First-principles data

| Compound | Symmetry | Functional | Remark | net magnetization [Bohr magnetons per atom] |
|---|---|---|---|---|
| orthorhombic TaPdSi | Pnma, orthorhombic | GGA-PBE | - | 0.00 |
| hexagonal Tl₂HfF₆ | P6̄2m, hexagonal | HSE | - | 0.00 |
| ZrH2I2 | C2/m | optB86b-vdW | - | 0.00 |
| Li2GeC3Br4 | P3m1 | r2SCAN+rVV10 | - | 0.00 |
| cubic Fe₃NbN₄ | Pm3̄m, cubic | r²SCAN | - | 0.00 |
| monoclinic CrFeP₂ | P2₁/m, monoclinic | r²SCAN | - | 0.00 |
| monoclinic BaEuSi₂O₆ | P2₁, monoclinic | r²SCAN | the magnetic order is undecided | 0.70 |
| monoclinic Ra₂AcNbO₆ | C2/m, monoclinic | GGA-PBEsol | - | 0.00 |
| rhombohedral NaLuF₄ | R3̄m, rhombohedral | r²SCAN | - | 0.00 |
| orthorhombic LuBrF₂ | Cmcm, orthorhombic | HSE06+D3 | - | 0.00 |
| SrBi2O4Cl | P4/mmm | r2SCAN+rVV10 | the magnetic order is undecided | 0.12 |
| Au2Sc3F15 | P-1 | r²SCAN | - | 0.00 |
| ThI3Cl | P-1 | r2SCAN+rVV10 | - | 0.00 |
| tetragonal Pr₂Fe₃Co₆Si₉ | I4/mmm, tetragonal | r²SCAN | 4f moments left out; the magnetic order is undecided | 0.13 |
| SrSiF6 | Fm-3m | PBE0 | - | 0.00 |
| Hf3Co2In4 | P-6 | r²SCAN | - | 0.00 |